MoNaRbF₆ (#149) by PBEsol+SOC -> maximum spin magnetic moment on a single atom 1.667 μB, largest magnitude of the atomic orbital moment μ_L 0.338 μB